aqueous cleavage of the Ge-Si bond of Ge(OH)-Si at a corner of a ten-atom cage cut from silicon and capped with H, as on a (111) face, with Si elsewhere (a cluster model of SiGe) by OH⁻, 3 added explicit waters, c(etchant) = 1 mol/L, along the associative path / PBE0-D3(BJ)/SMD//B3LYP-D4 (remark: this method missed its lab check; no saddle was found, so a constrained structure stands in for it) / G_rel(TS2) at 25 °C (Ge–Si bond rupture, isolated reactants = 0) 80.4 kJ/mol
reaction of the HF2⁻ anion with Hf(OH)3–OHf(OH)3 (model compound for HfO2) that cleaves the Hf–O linkage in water, no extra explicit H2O, [etchant] = 1 M, pathway where the new group coordinates to the metal first / ωB97M-V/SMD//B3LYP-D4 (remark: this method missed its lab check; includes the metal's uptake of water; the metal may hold too few waters; with so few waters the separated reactants lie too high, so the etchant seems too reactive; forms with a further bridge, which can be much lower, were left out) / ΔG_TS2 relative to the free reactants (Hf-F bond forming, T = 25 °C) -42.2 kJ/mol / Gibbs free energy change at 25 °C from the isolated reactants to the third transition state (transfer of hydrogen) -69.7 kJ/mol